Calculated properties

clean Mo(110) compared with amorphous SiO2 with an OH density of 4.1 nm⁻², initial uptake of tricarbonyl(trimethylenemethane)ruthenium after the inhibitor acetic acid (100 Pa; a full layer wherever it stays), precursor at 10 Pa
functional: transition-state theory on optB88-vdW//r²SCAN+rVV10 (no better than guessing on published processes)
remark: r2SCAN+rVV10 missed its lab check on sticking probabilities; first steps on ideal surfaces, not a film's selectivity; one patch of a glass that a learned potential made; the limits are for a further step that takes 1 s or no time; the reference surface relaxed to a lower form; the slab has a lower form; this approach missed its lab check on selectivity; uptake on SiO2 may be too high
lower bound on the uptake rate on Mo(110) relative to that on SiO2 at 150 °C, as log10: 9.5
upper limit of log10 of the uptake rate on Mo(110) over that on SiO2 at 150 °C: 11.0